In4SnGe3Bi4 (space group Cm) by GGA-PBEsol (remark: doubtful: the cell and its end members may not have kept one structure) → energy of mixing from InSnBi and InGeBi in the I4mm structure 5.184 meV/atom